DFT results

r²SCAN gives Ir2RhMg8 (space group Immm) a plasma frequency of 4.38 eV, a rms Fermi velocity of 5.77 ×10⁵ m/s, a resistivity times mean free path of 15.7 ×10⁻¹⁶ Ω m², a lowest plasma frequency of 3.35 eV, a highest plasma frequency of 5.08 eV and a resistivity times mean free path along best axis of 12.5 ×10⁻¹⁶ Ω m².
r2SCAN+rVV10 gives InLa2Sb (space group Cmcm) a plasma frequency of 1.96 eV, a rms Fermi velocity of 3.46 ×10⁵ m/s, a resistivity times mean free path of 46.6 ×10⁻¹⁶ Ω m², a lowest plasma frequency of 0.70 eV, a highest plasma frequency of 2.37 eV and a resistivity times mean free path along best axis of 32.5 ×10⁻¹⁶ Ω m².
r²SCAN predicts that Ag4BaSi2 (space group Cmmm) has a plasma frequency of 5.20 eV, a rms Fermi velocity of 7.13 ×10⁵ m/s, a resistivity times mean free path of 14.3 ×10⁻¹⁶ Ω m², a lowest plasma frequency of 4.60 eV, a highest plasma frequency of 6.03 eV and a resistivity times mean free path along best axis of 11.3 ×10⁻¹⁶ Ω m².
r²SCAN predicts that Hf4Ni2S (space group C2/m) has a plasma frequency of 3.31 eV, a rms Fermi velocity of 3.59 ×10⁵ m/s, a resistivity times mean free path of 17.3 ×10⁻¹⁶ Ω m², a lowest plasma frequency of 2.37 eV, a highest plasma frequency of 4.24 eV and a resistivity times mean free path along best axis of 11.5 ×10⁻¹⁶ Ω m².
r²SCAN gives Zn8Ba3 (space group Immm) a plasma frequency of 3.62 eV, a rms Fermi velocity of 4.32 ×10⁵ m/s, a resistivity times mean free path of 17.7 ×10⁻¹⁶ Ω m², a lowest plasma frequency of 3.04 eV, a highest plasma frequency of 3.94 eV and a resistivity times mean free path along best axis of 14.2 ×10⁻¹⁶ Ω m².
r²SCAN gives Ru2HoSi2 (space group I4/mmm) a plasma frequency of 4.79 eV, a rms Fermi velocity of 5.95 ×10⁵ m/s, a resistivity times mean free path of 13.2 ×10⁻¹⁶ Ω m², a lowest plasma frequency of 4.31 eV, a highest plasma frequency of 5.63 eV and a resistivity times mean free path along best axis of 9.77 ×10⁻¹⁶ Ω m².
r²SCAN predicts that Zn7In6 (space group R-3m) has a plasma frequency of 6.24 eV, a rms Fermi velocity of 10.1 ×10⁵ m/s, a resistivity times mean free path of 13.7 ×10⁻¹⁶ Ω m², a lowest plasma frequency of 6.13 eV, a highest plasma frequency of 6.47 eV and a resistivity times mean free path along best axis of 12.8 ×10⁻¹⁶ Ω m².
r²SCAN predicts that TiScBa2S6 (space group R-3m) has a plasma frequency of 1.80 eV, a rms Fermi velocity of 2.38 ×10⁵ m/s, a resistivity times mean free path of 37.4 ×10⁻¹⁶ Ω m², a lowest plasma frequency of 1.33 eV, a highest plasma frequency of 2.00 eV and a resistivity times mean free path along best axis of 30.8 ×10⁻¹⁶ Ω m².
r²SCAN gives VW5Mo2 (space group I4/mmm) a plasma frequency of 7.11 eV, a rms Fermi velocity of 8.79 ×10⁵ m/s, a resistivity times mean free path of 9.12 ×10⁻¹⁶ Ω m², a lowest plasma frequency of 7.09 eV, a highest plasma frequency of 7.17 eV and a resistivity times mean free path along best axis of 8.99 ×10⁻¹⁶ Ω m².
r²SCAN predicts that CuRh2 (space group P-3m1) has a plasma frequency of 7.06 eV, a rms Fermi velocity of 5.19 ×10⁵ m/s, a resistivity times mean free path of 5.67 ×10⁻¹⁶ Ω m², a lowest plasma frequency of 6.29 eV, a highest plasma frequency of 7.42 eV and a resistivity times mean free path along best axis of 5.26 ×10⁻¹⁶ Ω m².
r²SCAN gives SnVTa (space group Cmcm) a plasma frequency of 2.15 eV, a rms Fermi velocity of 2.31 ×10⁵ m/s, a resistivity times mean free path of 26.7 ×10⁻¹⁶ Ω m², a lowest plasma frequency of 1.89 eV, a highest plasma frequency of 2.59 eV and a resistivity times mean free path along best axis of 19.8 ×10⁻¹⁶ Ω m².
r²SCAN gives Ga2Gd (space group P6/mmm) a plasma frequency of 4.12 eV, a rms Fermi velocity of 6.19 ×10⁵ m/s, a resistivity times mean free path of 18.7 ×10⁻¹⁶ Ω m², a lowest plasma frequency of 3.74 eV, a highest plasma frequency of 4.29 eV and a resistivity times mean free path along best axis of 17.9 ×10⁻¹⁶ Ω m².